clean Rh(111), O atom (bonded to 3 Rh of the surface) of reacted RuO4 (split into O3Ru (on Rh) and O (on Rh)), surface coverage 1.01 nm⁻²
functional: r2SCAN+rVV10
remark: other products may be lower
shortest bond length O-Rh (to the surface): 1.96 Å
longest bond length O-Rh (to the surface): 2.01 Å
height above the adsorbate-free surface's top heavy atom: 1.3 Å